DFT results

crystal & symmetry & case & functional & remark & result \\
\hline
Ba3WO6 & I41/a & temperature: 200 & Boltzmann equation in r2SCAN+U & - & mean lattice thermal conductivity at 200 K by the Boltzmann equation in r2SCAN+U 0.96 W/(m K); lattice thermal conductivity in its worst direction at 200 K by the Boltzmann equation in r2SCAN+U 0.86 W/(m K); ratio of the best direction's lattice thermal conductivity to the worst's at 200 K by the Boltzmann equation in r2SCAN+U 1.16; mean width of the phonons, as a share of their frequency, at 200 K by the Boltzmann equation in r2SCAN+U 3.73 %; share of the lattice thermal conductivity that is tunnelling between modes at 200 K by the Boltzmann equation in r2SCAN+U 45.41 % \\
Cs2Ni2W3O12 & P213 & temperature: 200 & Boltzmann equation in r2SCAN+U & without scattering by spins & mean lattice thermal conductivity at 200 K by the Boltzmann equation in r2SCAN+U 0.88 W/(m K); lattice thermal conductivity in its worst direction at 200 K by the Boltzmann equation in r2SCAN+U 0.88 W/(m K); ratio of the best direction's lattice thermal conductivity to the worst's at 200 K by the Boltzmann equation in r2SCAN+U 1.00 \\